DFT results

formula	space group	case	functional	remark	result	measured
PtSe2	-	sheet, two layers, parallel, Se over a deeper Se	DFT-r2SCAN	-	electron affinity 4.69 eV	-
tantalum disulfide	-	2D sheet, parallel-stacked bilayer, S on top of S	DFT (LDA)	-	workfunction 6.19 eV	-
LaCa	P4/nmm, No. 129	2/2 SL	DFT-PBEsol	-	V/N 37.4 Å3/atom	-
Al2SeS	-	sheet	DFT-HSE06	-	E_vac − E_VBM 6.65 eV	-
hcp palladium	P63/mmc, No. 194	-	DFT-PBE	doubtful	DOS near E_F (about ±0.4 eV) 1.776 states/eV per atom	-
Pb2SSe	Pmn21, No. 31	-	DFT (LDA)	-	formation energy per atom -0.56 eV per atom	-
MoTiSiGe	P3m1, No. 156	1/1 SL	PET-OMAD-S (machine-learned potential)	-	bulk modulus B_0 146 GPa	-
Ti2PI	P-6m2, No. 187	-	PET-OMat-S (machine-learned potential)	-	bulk modulus B_0 86 GPa	-
Co2Mn2SbAs	P-4m2, No. 115	1/1 SL	optB86b-vdW	-	net magnetization 1.00 Bohr magnetons per atom	-
GaAlCu2Co2As2	P21, No. 4	2/2 SL	DFT-r2SCAN	doubtful: it includes the strain energy of another functional's geometry	formation energy per atom -0.10 eV per atom	-
Si6GeCSn4	Pm	1 + 1 superlattice	WC	-	DOS near E_F (about ±0.4 eV) 0.205 states/eV per atom	-
Cu2RhNiAl4	Pmm2	-	SCAN	doubtful: it includes the strain energy of another functional's geometry	formation energy per atom -0.69 eV per atom	-
ZnAgMn6C2	P4/mmm, No. 123	-	DFT-PBEsol	-	formation energy per atom 0.04 eV per atom	-
NbTaLiKO6	R3, No. 146	2/2 SL	DFT-PBEsol	doubtful	reciprocal of the direction-averaged inverse hole effective mass 1.873 m_e	-
Co2Ru4WMo	P-6m2, No. 187	1/1 SL	revPBE	-	V/N 13.9 Å3/atom	-
tin diselenide	-	2D sheet, parallel-stacked bilayer, Se on top of Se	PBE+D3	-	electron affinity 5.02 eV	-
vacancy-ordered double perovskite Rb2SnCl6	Fm-3m	-	DFT-PBE	-	formation energy per atom -1.62 eV per atom	formation enthalpy -1529 kJ/mol (single crystal, 298 K)
Th2N2BrCl	P4mm, No. 99	1/1 SL	DFT-PBEsol	-	mean high-frequency relative permittivity 6.355; zero-frequency electronic refractive index (directional average) 2.521; refractive index difference n_e − n_o -0.171	-
BiSbSTe2	-	2D sheet, two monolayers in the same orientation, tellurium above antimony	PBE+D3	-	computed E_g (direct) 0.663 eV	-
GaInSeTe	-	2D sheet, two monolayers in the same orientation, selenium above gallium	HSE06@PBE	-	computed E_g (direct) 1.718 eV	-
cubic perovskite potassium tin iodide	Pm-3m, No. 221	-	LAK	doubtful: it includes the strain energy of another functional's geometry	formation energy per atom -1.03 eV per atom	-
LaPd2Ge2	I4/mmm	-	DFT-PBE	-	V/N 19.8 Å3/atom	-
ZnCdC2O6	R32	2 + 2 superlattice	SevenNet-l3i5+D3(BJ) (machine-learned potential)	-	shear modulus (VRH average) 38.17 GPa; Young's modulus (Voigt–Reuss–Hill average) 102.4 GPa; Voigt-Reuss-Hill Poisson ratio ν_VRH 0.342; aggregate compressional wave velocity V_P 5.849 km s⁻¹; v_t (polycrystal) 2.866 km s⁻¹; θ_D^el 435.7 K	-
NbTaY2O8	P2, No. 3	1/1 SL	MACE-MPA-0 (machine-learned potential)	-	θ_D^el 445.4 K	-